Compound & Symmetry & Theory & Average electron effective mass [mₑ] \\
\hline
PtSrO$_3$ & Imma & HISS & 0.49 \\